According to r2SCAN meta-GGA, the orthorhombic GdNiIn2 (100) surface in Cmcm, No. 63 (terminated by GdNiIn2 over GdNiIn2) has a WF of 4.05 eV.